Calculated properties

1. rock-salt LaTe (space group Fm-3m): PBEsol DOS near EF (about ±0.2 eV) 0.672 states/eV per atom, mean magnitude of the group velocity on the Fermi surface 6.647 10⁵ m/s